DFT results

Q: What does optB88-vdW give for AlAuTe2 (I-42d)?
A: The energy of formation is -0.3 eV per atom.

Task: estimate the AM05 result for HgCd3Sb4As4 (R3m).
Answer: energy of formation 0.1 eV per atom

Task: estimate the r²SCAN result for In3Ga3As2Bi4 (Pmm2).
Answer: energy of formation -0.1 eV per atom

Q: What does r²SCAN give for Hg3S2Te (P3m1)?
A: The energy of formation is -0.2 eV per atom.

Q: What does HSE give for Zr3Mg2O8 (C2/m)?
A: The energy of formation is -3.2 eV per atom.

Q: What does LDA give for RbKBr2 (Fm-3m)?
A: The energy of formation is -2.0 eV per atom.

Q: What does MS2 give for HfNbCAl (P6_3mc) (remark: doubtful: it includes the strain energy of another functional's geometry)?
A: The energy of formation is -0.7 eV per atom.

Q: What does GGA-PBEsol give for GdSiO (C2/m)?
A: The energy of formation is -2.2 eV per atom.

Task: estimate the r²SCAN result for TaCs3S2Po2 (Fmm2).
Answer: energy of formation -1.2 eV per atom

Q: What does LDA give for Sc3Cu2Zn (P4/mmm)?
A: The energy of formation is -0.3 eV per atom.

Q: What does PET-OMat-S+D3(BJ) (machine-learned potential) give for Ca2VI6 (P-31m)?
A: The energy of formation is -1.5 eV per atom.

Task: estimate the BLYP result for Ga2CuHf (P4/mmm).
Answer: energy of formation -0.2 eV per atom